Computed values

## ordered In0.5Ga0.5Se, freestanding sheet, in-plane εxx = εyy = +1.5%
DFT-PBEsol results
⟨dNN⟩: 2.567 angstrom
distance between the outermost atomic planes: 5.038 angstrom
shortest center-to-vertex distance in the Se coordination polyhedron: 2.522 angstrom
first-shell Se bond distance (max.): 2.620 angstrom

## Cd7Se2Te5 (R3m), on the lattice of Hg7Se2Te5
DFT-PBE results
⟨dNN⟩: 2.806 angstrom
⟨dNN⟩ (Cd site, 4-fold coordination): 2.838 angstrom